DFT results

With HSE, we obtain for interstitial H near the Ge(001)/GeO₂ interface (depth of 1.9 Å in amorphous GeO₂ from interface 2, 1 O neighbor(s) in charge state +1, 1 Ge neighbor(s) in charge state -1) (remark: one site in one model; shallow levels aren't counted) an equilibrium charge state for any Fermi level position in the Ge gap of 1 e.